First-principles data

Pd at the Si position in 4H-silicon carbide (P6₃mc) (at a hexagonal (h) Si lattice site, total spin moment 0 μB in the +2 charge state and 1 μB in the +1 charge state) was studied in DFT-HSE06 (remark: such barriers missed their lab check, and real ones can be far lower), where its classical hole capture barrier at charge +1 from the configuration coordinate diagram equals 0.01 eV and its Marcus activation energy for hole capture by the defect in charge state +1 equals 0.00 eV. Within DFT-HSE06, a vacant Al site in α-aluminum oxide (N↑ − N↓ equivalent to 3 μB at q = +2 and 2 μB at q = +1) (remark: the same atoms are lower as another defect; the carrier changes its orbital on the way; such barriers missed their lab check, and real ones can be far lower) is found to have a classical hole capture barrier at charge +1 from the configuration coordinate diagram of 0.06 eV and a Marcus activation energy for hole capture by the defect in charge state +1 of 0.05 eV. Y on Si's site in β-Si3N4 (P63/m) (net spin 1 μB at charge -2 and 0 μB at charge -3, in a metastable form at charge -2) was studied in DFT-r2SCAN (remark: one charge is never the lowest (negative U); from an extrapolated curve; such barriers missed their lab check, and real ones can be far lower), where its classical hole capture barrier at charge -3 from the configuration coordinate diagram equals 1.85 eV. Within DD-r2SCAN, the N-H pair (N_{O}–Hᵢ) in m-hafnia (O site surrounded by 4 Hf atoms averaging 2.20 Å away, m_tot(q = -1) = 1 μB, m_tot(q = -2) = 0 μB, q = -1 not in its ground-state configuration) (remark: one charge is never the lowest (negative U); the pair isn't bound at some charges; such barriers missed their lab check, and real ones can be far lower) is found to have a classical electron capture barrier at charge -1 from the configuration coordinate diagram of 0.25 eV and an electron capture barrier from Marcus theory (initial charge state -1) of 0.23 eV. Cr on Ga's site in beta-Ga2O3 (C2/m) (on the Ga site with 6 O neighbours at a mean 2.00 Å, net spin 1 μB at charge +2 and 2 μB at charge +1, in a metastable form at charge +2) was studied in DFT-r2SCAN (remark: may be a broken-symmetry spin state; the carrier changes its orbital on the way; one charge would lose its carrier to a band; the host also self-traps holes; such barriers missed their lab check, and real ones can be far lower), where its classical hole capture barrier at charge +1 from the configuration coordinate diagram equals 0.31 eV. Within HISS, the As-C pair (As_{Si}–Cᵢ) in diamond cubic silicon (Fd3̄m) (μ_tot(q = +1) = 0 μB, μ_tot(q = 0) = 1 μB, q = 0 in a metastable atomic configuration) (remark: from an extrapolated curve; such barriers missed their lab check, and real ones can be far lower) is found to have a classical hole capture barrier at charge 0 from the configuration coordinate diagram of 1.08 eV. Within DFT-r2SCAN, the As-vacancy pair (As_{N}–Va_{Ga}) in wurtzite gallium(III) nitride (N↑ − N↓ equivalent to 1 μB at q = 0 and 0 μB at q = -1) (remark: the same atoms are lower as another defect; it has rearranged away from the named sites; the carrier changes its orbital on the way; one vibration describes it poorly; a real capture probably passes through an excited state; one charge is never the lowest (negative U); such barriers missed their lab check, and real ones can be far lower) is found to have a classical hole capture barrier at charge -1 from the configuration coordinate diagram of 0.71 eV. The vacancy-H pair (Va_{O}–Hᵢ) in bixbyite indium(III) oxide (N↑ − N↓ equivalent to 0 μB at q = +3 and 1 μB at q = +2) was studied in DFT-HSE06 (remark: one charge is never the lowest (negative U); the pair isn't bound at some charges; the host also self-traps holes; such barriers missed their lab check, and real ones can be far lower), where its classical hole capture barrier at charge +2 from the configuration coordinate diagram equals 0.84 eV. Ga on Si's site next to a vacancy of Si in zinc-blende SiGe (F-43m) (an ordered alloy, net spin 0 μB at charge -1 and 1 μB at charge -2) was studied in DFT-r2SCAN (remark: the same atoms are lower as another defect; the spin is unsure; the pair isn't bound at some charges; from an extrapolated curve; such barriers missed their lab check, and real ones can be far lower), where its classical electron capture barrier at charge -1 from the configuration coordinate diagram equals 0.11 eV. Within DD-r2SCAN, the vacancy-vacancy pair (Va_{O}–Va_{Si}) in alpha-quartz silicon dioxide (N↑ − N↓ equivalent to 1 μB at q = -1 and 0 μB at q = -2) (remark: it has rearranged away from the named sites; the carrier changes its orbital on the way; such barriers missed their lab check, and real ones can be far lower) is found to have a classical electron capture barrier at charge -1 from the configuration coordinate diagram of 1.77 eV and an electron capture barrier from Marcus theory (initial charge state -1) of 1.68 eV. Substitutional Pt in diamond-cubic germanium (N↑ − N↓ equivalent to 1 μB at q = +1 and 0 μB at q = 0) was studied in HISS (remark: the spin is unsure; from an extrapolated curve; such barriers missed their lab check, and real ones can be far lower), where its classical hole capture barrier at charge 0 from the configuration coordinate diagram equals 0.00 eV. Within DFT-r2SCAN, a vacant O site in cubic yttria (N↑ − N↓ equivalent to 0 μB at q = +2 and 1 μB at q = +1) (remark: from an extrapolated curve; such barriers missed their lab check, and real ones can be far lower) is found to have a classical electron capture barrier at charge +2 from the configuration coordinate diagram of 0.55 eV. Within DD-r2SCAN, a vacant Zr site in monoclinic zirconium dioxide (N↑ − N↓ equivalent to 0 μB at q = 0 and 1 μB at q = -1) (remark: a lower electronic state was found; one vibration describes it poorly; the host also self-traps holes; such barriers missed their lab check, and real ones can be far lower) is found to have a classical hole capture barrier at charge -1 from the configuration coordinate diagram of 0.03 eV. Within HISS, Ni on Al's site in wurtzite AlN (P63mc) (net spin 2 μB at charge -1 and 1 μB at charge -2) (remark: such barriers missed their lab check, and real ones can be far lower) is found to have a classical electron capture barrier at charge -1 from the configuration coordinate diagram of 0.20 eV and an electron capture barrier from Marcus theory (initial charge state -1) of 0.16 eV. Within DFT-HSE06, a vacancy of O in HfZrO4 (Pc) (on the O site with 2 Hf + 2 Zr neighbours at a mean 2.19 Å, net spin 1 μB at charge -1 and 0 μB at charge -2) (remark: such barriers missed their lab check, and real ones can be far lower) is found to have a classical electron capture barrier at charge -1 from the configuration coordinate diagram of 0.05 eV and an electron capture barrier from Marcus theory (initial charge state -1) of 0.05 eV. Within DFT-r2SCAN, Ag at the Ga position in InGaZnO₄ (IGZO) (P2/m) (cation-ordered structure, total magnetic moment 1 μB for q = -1 and 0 μB for q = -2) (remark: one charge would lose its carrier to a band; from an extrapolated curve; such barriers missed their lab check, and real ones can be far lower) is found to have a classical hole capture barrier at charge -2 from the configuration coordinate diagram of 0.23 eV.